First-principles data

PBEsol predicts that a neutral vacant tin site (5-fold site) in Sr₂Pd₄Sn₃As (P4̄m2) (calculated in a cell of 30 atoms) has a DOS within ~0.4 eV of EF of 0.474 states/eV per atom. EV93 gives Hf₃NbMo₂N₆ (R3) a DOS within ~0.4 eV of EF of 0.287 states/eV per atom. PBEsol predicts that an yttrium-for-niobium substitution (7-fold site) in Nb₅Te₄ (I4/m) (on 1 of 15 sublattice sites) has a DOS within ~0.4 eV of EF of 0.604 states/eV per atom. PBEsol gives Pb substituting for Sb in YPd6Sb (P4/mmm) (1 in 4) a DOS within ~0.4 eV of EF of 0.395 states/eV per atom. r²SCAN gives a zinc-for-platinum substitution (next to 4 Ag and 8 Pt) in ZrPt₆Ag (P4/mmm) (8.33% Zn doping) a DOS within ~0.4 eV of EF of 0.604 states/eV per atom. BEEF-vdW predicts that a germanium-for-gallium substitution in CaPtPdGa₂ (I4̄m2) (on 1 of 10 sublattice sites) has a DOS within ~0.4 eV of EF of 0.476 states/eV per atom. r2SCAN+rVV10+SOC predicts that a neutral Au vacancy (site 3 of 3) in NiAu5Cu6 (Cmmm) (36-atom cell) has a DOS within ~0.4 eV of EF of 0.349 states/eV per atom. r2SCAN+SOC gives Li substituting for Au in La3Au2Ag3 (P31m) (1 in 6) a DOS within ~0.4 eV of EF of 0.756 states/eV per atom. PBEsol gives BaPtGaSn₂ (I4mm) a DOS within ~0.4 eV of EF of 0.370 states/eV per atom, a VRH shear modulus G of 34.89 GPa, a Hill-averaged Young's modulus of 89.77 GPa, an elastic modulus C11 of 117.8 GPa, an elastic modulus C12 of 34.17 GPa and an elastic modulus C13 of 53.46 GPa. HSE06 predicts that a titanium-for-vanadium substitution in Cd₂InVAs₄ (I4̄) (on 1 of 4 sublattice sites) has a DOS within ~0.4 eV of EF of 0.293 states/eV per atom. PBEsol gives TiNbNi₂ (Imma) a DOS within ~0.4 eV of EF of 0.753 states/eV per atom, a VRH shear modulus G of 71.16 GPa, a Hill-averaged Young's modulus of 189.5 GPa, a maximum phonon frequency at Γ (simulation cell) of 278.1 cm^-1, a TiNi–NbNi mixing energy (P4/nmm endmembers as reference) of -39.44 meV atom⁻¹ and a ν (Hill average) of 0.332. mBEEF gives neutral zirconium on the palladium site (8-fold site) in Mg₃ZrPd₄ (P4/mmm) (calculated in a cell of 32 atoms) a DOS within ~0.4 eV of EF of 0.524 states/eV per atom. r²SCAN predicts that a rhenium-for-molybdenum substitution (14-fold site) in TiNb₂Mo₄Al (R3̄m) (on 1 of 16 sublattice sites) has a DOS within ~0.4 eV of EF of 0.903 states/eV per atom. PBEsol predicts that neutral tellurium on the boron site in Hf₂BTe (R3̄m) (calculated in a cell of 28 atoms) has a DOS within ~0.4 eV of EF of 0.363 states/eV per atom. r²SCAN gives neutral germanium on the arsenic site in Hf₆GeAs₂ (P31m) (calculated in a cell of 27 atoms) a DOS within ~0.4 eV of EF of 0.312 states/eV per atom. r²SCAN predicts that a strontium-for-lanthanum substitution in La₂CuAl₆Si₄ (R3̄m) (on 1 of 8 sublattice sites) has a DOS within ~0.4 eV of EF of 0.251 states/eV per atom. PBEsol predicts that a chromium-for-niobium substitution in Nb₂C (diniobium carbide) (Pbcn) (on 1 of 16 sublattice sites) has a DOS within ~0.4 eV of EF of 0.514 states/eV per atom. HSE12s gives RuCo₂AlC (P4/mmm) a DOS within ~0.4 eV of EF of 0.267 states/eV per atom, a spin polarization near EF of 4.49 % and a highest spin moment of any atom of 1.852 μ_B. OFR2 predicts that Nb2MoRu (Fm-3m) has a DOS within ~0.4 eV of EF of 0.508 states/eV per atom. HSE06 predicts that Ca₂Sc₃Se₆ (C2/m) has a DOS within ~0.4 eV of EF of 0.282 states/eV per atom. r2SCAN+SOC gives neutral sulfur on the rhodium site in FeRhS₄ (P2₁/c) (calculated in a cell of 24 atoms) a DOS within ~0.4 eV of EF of 0.617 states/eV per atom. r2SCAN+SOC gives ScTi7In2C4P2 (Aem2) (far pair) a DOS within ~0.4 eV of EF of 0.476 states/eV per atom. r2SCAN+rVV10 predicts that Ga substituting for Co (site 1 of 2) in Ta2Ru3Co3 (Pmm2) (1 in 12) has a DOS within ~0.4 eV of EF of 0.975 states/eV per atom. PBEsol predicts that a phosphorus-for-arsenic substitution in Nb₂BAs (P6₃/mmc) (on 1 of 8 sublattice sites) has a DOS within ~0.4 eV of EF of 0.297 states/eV per atom.